Computed values

Crystal	Space group	Method	Mixing energy relative to CdAl2O4 and ZnAl2O4 in the Fd-3m structure [meV atom⁻¹]	max. Γ phonon freq. (computed cell) [1/cm]
Al4CdZnO8	F-43m	DFT (PBE)	15.73	803.3